DFT results

Q: What does vdW-DF-cx give for trigonal manganese ruthenium cobalt germanide MnRu₂CoGe₂ (P3m1)?
A: The total magnetic moment per atom is 0.67 μB/atom.

Task: estimate the PBE result for a two-dimensional structure of cadmium nickel chloride CdNiCl₄.
Answer: total magnetic moment per atom 0.33 μB/atom

Q: What does LDA give for CuScAsCl (R3m)?
A: The total magnetic moment per atom is 0.00 μB/atom.

Task: estimate the r²SCAN+rVV10 result for CdI2-type FeI₂ ([112̄0] axis strained by +2%, remaining dimensions unchanged).
Answer: total magnetic moment per atom 0.00 μB/atom

Task: estimate the SCAN result for trigonal cobalt nickel oxide CoNi₅O₆ (P3̄m1) (-1.2% equibiaxial strain in (0001)).
Answer: total magnetic moment per atom 0.08 μB/atom

Task: estimate the PBE result for La7Os2Ni2B9 (C2/m).
Answer: total magnetic moment per atom 0.00 μB/atom

Q: What does HSE06 give for tetragonal cadmium iron oxide CdFeO₂ (P4/mmm)?
A: The total magnetic moment per atom is 1.00 μB/atom.

Task: estimate the WC result for a sheet of SnTaVS6.
Answer: total magnetic moment per atom 0.12 μB/atom

Q: What does PBE+rVV10L+U give for orthorhombic barium iron fluoride BaFeF₄ (Cmc2₁) (magnetic ordering: ferromagnetic)?
A: The total magnetic moment per atom is 0.67 μB/atom.

Q: What does r²SCAN give for rhombohedral strontium nickel manganese oxide SrNi₂Mn₂O₈ (R3̄)?
A: The total magnetic moment per atom is 0.00 μB/atom.

Q: What does PBEsol give for CuAu-I-type PtMn (-0.5% equibiaxial strain in (110)) (remark: not the ground state)?
A: The total magnetic moment per atom is 2.12 μB/atom.

Task: estimate the HSE03 result for monoclinic cadmium manganese telluride CdMnTe₂ (Cm).
Answer: total magnetic moment per atom 0.00 μB/atom

Q: What does PBEsol give for monoclinic scandium bismuth iron oxide ScBi₂FeO₆ (C2/m)?
A: The total magnetic moment per atom is 0.28 μB/atom.

Q: What does PBE give for tetragonal barium manganese tantalum oxide Ba₂MnTaO₆ (P4/mmm)?
A: The total magnetic moment per atom is 0.40 μB/atom.

Task: estimate the HSE06 result for Sm-123 (Ba₂SmCu₃O₇) (-3% equibiaxial strain in (001)).
Answer: total magnetic moment per atom 0.38 μB/atom

Q: What does vdW-DF-C09 give for orthorhombic lithium iron niobium oxide LiFeNbO₄ (Imma) ([100], [010] shear strain component = +4.5%)?
A: The total magnetic moment per atom is 0.57 μB/atom.

Task: estimate the r²SCAN result for orthorhombic manganese platinum telluride MnPtTe₂ (Pmma) (remark: doubtful: it relaxed to a cell whose proportions differ from the given one's by over 8%).
Answer: total magnetic moment per atom 1.06 μB/atom

Task: estimate the rSCAN result for tetragonal intermetallic SrCaMn₂Bi₄ (P4mm) (remark: not the ground state).
Answer: total magnetic moment per atom 1.10 μB/atom

Task: estimate the PBEsol result for triclinic lithium nickel tungsten oxide Li₂NiW₂O₈ (P1̄) (-1.5% equibiaxial strain in (010)).
Answer: total magnetic moment per atom 0.15 μB/atom

Task: estimate the PBE result for L12 TiCo₃ (Pm3̄m).
Answer: total magnetic moment per atom 0.68 μB/atom

Task: estimate the r²SCAN result for triclinic K₂Co₃Ge₅O₁₄ (P1̄).
Answer: total magnetic moment per atom 0.38 μB/atom

Task: estimate the r²SCAN result for TaCrN2 (Imm2).
Answer: total magnetic moment per atom 0.25 μB/atom

Task: estimate the PBE+U result for KLaHfFeO6 (F-43m).
Answer: total magnetic moment per atom 0.40 μB/atom

Task: estimate the PBE result for tetragonal intermetallic CrFePt₃Ni₃ (P4̄m2).
Answer: total magnetic moment per atom 1.03 μB/atom

Task: estimate the PBEsol result for monoclinic dysprosium tantalum oxide DyTaO₄ (P2/c) (-3% [010] uniaxial strain) (remark: not the ground state).
Answer: total magnetic moment per atom 0.83 μB/atom

Q: What does r²SCAN give for rhombohedral rubidium iron tin fluoride Rb₂Fe₃SnF₁₂ (R3̄m)?
A: The total magnetic moment per atom is 0.22 μB/atom.

Task: estimate the LDA result for trigonal WReSe₃Te (P3m1).
Answer: total magnetic moment per atom 0.00 μB/atom

Task: estimate the PBEsol result for Hf2CoNi3Si4 (C222) (-2% uniaxial strain along [100]).
Answer: total magnetic moment per atom 0.06 μB/atom

Task: estimate the PBE+U result for Gd6Rh12PdHg4 (Im-3m).
Answer: total magnetic moment per atom 1.87 μB/atom

Task: estimate the PW91 result for tetragonal Y₂Fe₂O₃S₃ (P4̄m2).
Answer: total magnetic moment per atom 0.47 μB/atom

Task: estimate the LAK result for VNi3N (Pm-3m).
Answer: total magnetic moment per atom 0.50 μB/atom

Q: What does r²SCAN give for La2CoSnO6 (Fm-3m)?
A: The total magnetic moment per atom is 0.30 μB/atom.